Computed values

compound, space group, case, theory, remark, result
BaAlGaB2O7, R3, +1.2% uniaxial strain along [11-20], GGA-PBEsol, without LO-TO splitting, maximum zone-center phonon frequency (no LO-TO splitting) 1280 cm^-1
LaZn2GaAl, Imm2, -, r²SCAN, -, heat of formation -0.54 eV per atom
Heusler FeCo2Ga, -, -, GGA-PBEsol, -, density of states within about 0.2 eV of the Fermi energy 0.288 states/eV per atom; avg. Fermi velocity vF 5.897 10⁵ m/s; spin polarization near the Fermi level 51.62 %; maximum local spin moment 2.764 μ_B
Li2Be2PBi, P4mm, -, HSEsol, -, volume 15.7 Å³/atom
Mg2BeN2, I4/mmm, -, r²SCAN, -, computed energy gap 1.52 eV
Ti3Ir2NiAl3, P-62m, -, MACE-MPA-0 (machine-learned potential), -, heat of formation -0.80 eV per atom
MgZrAuPd, F-43m, -, GGA-PBEsol, -, density of states within about 0.2 eV of the Fermi energy 0.682 states/eV per atom; avg. Fermi velocity vF 4.886 10⁵ m/s; G_VRH 34.28 GPa; E_VRH 94.71 GPa; elastic constant C11 163.9 GPa; elastic constant C12 117.9 GPa
SrFI, P4/nmm, on the lattice of BaFI, r²SCAN, -, computed energy gap 4.71 eV
CuGeNO, Pmc2_1, -, r2SCAN+D3(BJ)-ATM, -, volume 13.0 Å³/atom
Cs2Te5, C2/m, -, r²SCAN, -, polycrystalline shear wave velocity 1.224 km/s; elastic Debye temperature θD 115.2 K
B3N2P, I-4m2, "-2.4% uniaxial strain along [110], other dimensions held", HSE, -, computed energy gap 1.80 eV
Lu2BiSbO6, R3, "+1% biaxial strain in the (0001) plane, other dimensions held", SCAN0, -, computed minimum direct band gap 5.292 eV